Calculations on HfCl4 adsorbed on a full inhibitor layer of aniline (bound by aniline + OH* → C6H6N* + H2O; 4.6 per nm²) on hydroxylated monoclinic HfO2(-111), with 2.3 terminal OH and 2.3 bridging OH per nm² (1.31 nm² cell, gas at 10 Pa) with transition-state theory on HSE06-D3(BJ)//r²SCAN+rVV10 (remark: not checked against measurements; with estimated vibrations) yield a log₁₀ of the equilibrium fractional surface coverage of the undissociated molecule at 250 °C, reactions excluded of -9.0.
Calculations on the reaction N-H* + RuO4 → N-RuO3(OH)* on β-Si3N4(0001) terminated with 6.0 Cl/nm² and 6.0 NH/nm² (1.50 nm² cell) with rev-vdW-DF2//r²SCAN+rVV10 (remark: not checked against measurements) yield a reaction energy with the products still adsorbed, referenced to the separated reactants of 2.71 eV.
With transition-state theory on r²SCAN+rVV10, we obtain for the reaction GaMe3 → GaMe2* + Me* (GaMe3 = trimethylgallium) at a full inhibitor layer of butanethiol (bound by BuSH → C4H9S* + ½ H2; 5.6 per nm²), less one molecule per cell, on pristine TiN(100) (1.78 nm² cell, gas at 10 Pa) (remark: not checked against measurements; from a constrained structure, not a true saddle; the inhibitors move aside, over an unknown barrier; the reference layer relaxed to a lower form; with estimated vibrations) a log10 of the pre-exponential factor for the reaction from the adsorbed state in s⁻¹ at 250 °C of 10.6 and a log10 k_fwd (k_fwd in s⁻¹, adsorbed reactant) at 250 °C of 1.4.
With r²SCAN+rVV10, we obtain for the reaction Ru(EtCp)2 → C14H17Ru* + H* (by C-H scission, with the H going to the surface's O; Ru(EtCp)2 = bis(ethylcyclopentadienyl)ruthenium) at a full inhibitor layer of aniline (bound by aniline → C6H6N* + ½ H2; 4.0 per nm²) on (2×2) oxygen-covered Ru(0001) surface (¼ ML in threefold hcp sites) (1.76 nm² cell) (remark: not checked against measurements; the inhibitors move aside, over an unknown barrier) a saddle-point energy relative to the isolated reactants of 1.81 eV, an energy barrier with respect to the adsorbed state of 2.52 eV, a transition-state energy difference between the inhibited and uninhibited surfaces (inhibited − uninhibited, each at its best site) of 2.62 eV and a reaction energy with the products still adsorbed, referenced to the separated reactants of 1.25 eV.
Calculations on the reaction [C4H3S]* + Ru(tmm)(CO)3 → [C4H3S]Ru(tmm)(CO)2* + CO (Ru(tmm)(CO)3 = tricarbonyl(trimethylenemethane)ruthenium) at a full inhibitor layer of thiophene (bound by thiophene → C4H3S* + ½ H2; 4.7 per nm²), less one molecule per cell, on clean (111) facet of Cu (1.48 nm² cell) with optB88-vdW//r²SCAN+rVV10 (remark: not checked against measurements) yield a reaction energy with the products still adsorbed, referenced to the separated reactants of 0.57 eV.
Calculations on the reaction O-H* + MoO2Cl2 → O-MoO2Cl* + HCl at a full inhibitor layer of (dimethylamino)dimethyl(octyl)silane (bound by SiMe2(nOct)(NMe2) + H* → SiC10H23* + C2H7N; 2.7 per nm²), less one molecule per cell, on amorphous Al2O3 with 7.2×10¹⁴ OH/cm² (1.11 nm² cell, gas at 10 Pa) with transition-state theory on rev-vdW-DF2//r²SCAN+rVV10 (remark: not checked against measurements; from a constrained structure, not a true saddle; one patch of a glass that a learned potential made; the separated products may be too high; the slab has a lower form; the top may be a constrained point on the way into the layer; with estimated vibrations) yield a log10 of the site-normalised net rate (s⁻¹) at 250 °C, parallel reactions not considered of -1.1, a log10 of the site-normalised net rate (s⁻¹) at 400 °C, parallel reactions not considered of -1.4 and a log10 of the site-normalised net rate (s⁻¹) at 550 °C, parallel reactions not considered of -1.5.
Calculations on the reaction [C6H5N]H* + Mo(NMe2)4 → [C6H5N]Mo(NMe2)3* + HNMe2 (Mo(NMe2)4 = tetrakis(dimethylamido)molybdenum) at a full inhibitor layer of aniline (bound by aniline → C6H6N* + ½ H2; 2.7 per nm²) on clean (110) facet of W (1.48 nm² cell) with r²SCAN+rVV10 yield a shorter active H-N distance in the transition state of 1.24 angstrom, a longer reacting H–N bond distance at the saddle point of 1.38 angstrom, a shorter active Mo-N distance in the transition state of 2.30 angstrom and a longer reacting Mo–N bond distance at the saddle point of 2.37 angstrom.
With transition-state theory on HSE06-D3(BJ)//r²SCAN+rVV10, we obtain for the reaction O-H* + LaCp3 → O-La(C5H5)2* + CpH (LaCp3 = tris(cyclopentadienyl)lanthanum) at a full inhibitor layer of (dimethylamino)trimethylsilane (bound by SiMe3(NMe2) + H* → SiC3H9* + C2H7N; 2.8 per nm²) on amorphous SiO2 with 4.1×10¹⁴ OH/cm² (1.45 nm² cell, gas at 10 Pa) (remark: not checked against measurements; a spectator ligand has slipped on or left its metal; one patch of a glass that a learned potential made; the slab has a lower form; with estimated vibrations) a log10 k_fwd (k_fwd in s⁻¹, adsorbed reactant) at 250 °C of -17.1.
With rev-vdW-DF2//r²SCAN+rVV10, we obtain for the reaction Ru(acac)2(CO)2 → Ru(acac)2(CO)* + CO (Ru(acac)2(CO)2 = bis(acetylacetonato)dicarbonylruthenium) on monoclinic ZrO2(-111), hydroxylated (4.5 bridging OH per nm²) (1.33 nm² cell) (remark: r2SCAN+rVV10 missed its lab check on barriers; crowded by its periodic images; includes a rearrangement of the surface; the adsorbed molecule has a nearly broken bond) an energy barrier with respect to the adsorbed state of 2.63 eV.
With transition-state theory on optB88-vdW//r²SCAN+rVV10, we obtain for the reaction Ru(dmbd)(CO)2* + H2 → RuH(CO)2(dmbd·H)* on amorphous MoO3 with 4.1 OH per nm² (a model of molybdenum's native oxide), carrying the product of Ru(dmbd)(CO)3 → Ru(dmbd)(CO)2* + CO (1.46 nm² cell, gas at 10 Pa) (remark: not checked against measurements; from a constrained structure, not a true saddle; its electronic state is in doubt; one patch of a glass that a learned potential made; the precursor's own reaction is doubtful; the product can fall back, so it assumes a further step that takes 1 s; with estimated vibrations) a log10 of the site-normalised net rate (s⁻¹) at 150 °C, parallel reactions not considered of -8.4, a log10 of the site-normalised net rate (s⁻¹) at 250 °C, parallel reactions not considered of -8.8, a log10 of the site-normalised net rate (s⁻¹) at 350 °C, parallel reactions not considered of -9.1 and a log10 of the site-normalised net rate (s⁻¹) at 450 °C, parallel reactions not considered of -9.3.
With transition-state theory on rev-vdW-DF2//r²SCAN+rVV10, we obtain for bis(ethylbenzene)molybdenum adsorbed on a full inhibitor layer of butylphosphonic acid (bound by BuPO3H2 → PC4H10O3* + ½ H2; 5.9 per nm²), less one molecule per cell, on clean (110) facet of Mo (1.54 nm² cell, gas at 10 Pa) (remark: not checked against measurements; the reference layer relaxed to a lower form; with estimated vibrations) a log₁₀ of the equilibrium fractional surface coverage of the undissociated molecule at 250 °C, reactions excluded of -10.4.